Calculated properties

formula & case & method & remark & result \\
\hline
bare Co(0001) & ordered monolayer of the carboxylic acid C13H26O2 (R-COOH → RCOO* + ½ H2, R = dodecyl), 5.44 molecules per nm², 2 per cell & optB88-vdW on rev-vdW-DF2 geometries & not checked against measurements; uncertain by about 0.2 μB & m_spin(coated FM slab) − m_spin(uncoated FM slab) 0.0 μB per molecule \\
amorphous 2:1:2 indium-gallium-zinc oxide & O atom (bonded to 3 In and 1 Zn; 2.26 Å from the defect) at an O vacancy holding one H (charge -1; as H on metal; the missing O was bonded to 3 In and 1 Ga; nearest metals Ga at 1.6 Å, In at 2.2 Å, In at 2.4 Å, In at 2.5 Å and Ga at 3.4 Å) & HSE06 on r2SCAN geometries & such values missed their lab check; a learned potential made the glass; it may ionize in a larger cell; metals trap two of the electrons, and in HSE06 such forms are almost never as stable as charge +1; includes a lasting rearrangement of the glass & electric quadrupole coupling constant C_Q of the O-17 nucleus 3.28 MHz \\
restructured amorphous InGaZnO₄ surface bearing OH groups following uptake of 5.2 HF per nm² & lateral cell area of 1.16 nm² & HSE06//r2SCAN+rVV10 & a rebuilt layer, which a real surface needn't reach; one patch of a glass that a learned potential made & change in vacuum level on surface modification, aligned to the potential in the slab interior 0.87 eV \\
In-doped zinc-blende AlN (33.3% of cations replaced) & 0 GPa, Al₃₂In₁₆N₄₈ quasirandom supercell, single configuration & r2SCAN+rVV10 & the same calculation in HSE06 missed its lab check & theoretical energy band gap (counting any defect levels) 2.3 eV \\